Computed values

| compound | space group | method | shear elastic modulus [GPa] | Young modulus [GPa] | Poisson ratio (ν) | ρ_calc [g/cm3] | bulk modulus −V(∂P/∂V) [GPa] | universal anisotropic index |
|---|---|---|---|---|---|---|---|---|
| intermetallic RhPtSn₂ | #164 | r2SCAN | 50.7 | 137 | 0.35 | 11.3 | 147 | 2.0 |